At the r²SCAN+rVV10 level, an inhibitor layer of aniline (bound by aniline + Cl* → C6H6N* + HCl) on Si(100)-(2×1) with Cl-Si-Si-Cl surface dimers (one Cl per dimer atom) (1.18 nm² cell, 0.8 molecules per nm²) (remark: this layer may not form) shows a ⟨d(N–Si)⟩ for bonds to the surface of 1.72 Å, a mean charge of a molecule's largest adsorbed fragment from Bader analysis of -0.76 e and a change in surface dipole moment per simulation cell from the uninhibited surface (positive when its positive end faces outward) of 0.19 e Å.